| compound | symmetry | case | measured | theory | remark | result |
|---|---|---|---|---|---|---|
| cubic barium stannate | Pm-3m | - | smallest direct gap = 3.5 eV (single crystal, onset of direct absorption, approximate, ellipsometry), density = 7.24 g/cm³ (cubic, 298 K) | r2SCAN0 | - | calculated smallest direct gap 4.49 eV; density ρ 7.32 g/cm³; E_compound − E_competing phases -40 meV/atom |
| Ag2HgSiSeS3 | Pc | - | - | r2SCANh | without LO-TO splitting | maximum zone-center phonon frequency (no LO-TO splitting) 511 cm⁻¹ |
| Ag2HgSiSe4 | I-42m | (101) surface | - | r2SCAN | - | surface energy σ 0.25 J m-2 |
| Ba4ZrRu3O12 | R-3m | (02-21) surface | - | r2SCAN | may be polar | surface energy σ 1.20 J m-2 |
| AlZn2CuTe4 | I-42m | - | - | phonons at Γ and the response to a field (r2SCAN) | - | ε_s (AMSET input) 10.4; effective phonon energy for polar optical scattering 26 meV |
| AgSrGe | P-6m2 | - | - | r2SCAN | - | density ρ 5.97 g/cm³; E_compound − E_competing phases 31 meV/atom; crystal binding energy relative to isolated atoms 3.32 eV atom⁻¹; density of states at the Fermi energy 0.36 per eV per atom |
| NbV2S | I-42m | - | - | r2SCAN | - | G-modulus 97 GPa; Young's modulus (Y) 251 GPa |
| ScHf3N4 | Pm-3m | - | - | r2SCAN | - | variation of reflectance R with polarisation at 555 nm 0 points |
| Cu3Au13 | Amm2 | - | - | r2SCAN | - | G-modulus 24 GPa; Young's modulus (Y) 69 GPa |
| CuSi2P3 | Cc | - | - | r2SCAN | - | compression modulus 105 GPa |
| SnPt2Y | P6_3/mmc | - | - | r2SCAN | - | charge-current spin polarization P_j (majority spin positive) 0.00 %; smallest principal value of the plasma frequency tensor 3.25 eV; max. eigenvalue of the ω_p tensor 5.37 eV; resistivity × mean free path (ρλ) 14.7 10⁻¹⁶ Ω m²; ρ_0λ along the optimal transport axis 12.1 10⁻¹⁶ Ω m²; product of bulk resistivity and mean free path along the least favourable axis 25.9 10⁻¹⁶ Ω m² |
| Hf4AlP | P4/mcc | (310) surface | - | r2SCAN | - | work function φ 3.78 eV |